monoclinic Hf1 Li4 O6 Ti1 in C2, no. 5; r2SCAN shifted to the HSE06 gap; refractive index at 589 nm normal to the ab plane: 1.94; refractive index at 589 nm for light polarized along b: 2.03; refractive index n_a at 589 nm: 2.04
La2AuInSe5 in Cmc21; r2SCAN+rVV10 shifted to the HSE06 gap; refractive index n_a at 589 nm: 3.69; refractive index at 589 nm for light polarized along b: 3.42; refractive index n_c at 589 nm: 3.54